DFT results

## NH3 adsorbed on the Mo(110) surface precovered with 1.8 × 10^14 CH2CHCHCH2/cm², 1.12 nm² cell
rev-vdW-DF2 results
remark: the layer has a lower arrangement that the search missed
shortest interfacial N–Mo bond, adsorbate N to surface Mo: 2.31 Å
longest N–H bond in the adsorbed species: 1.03 Å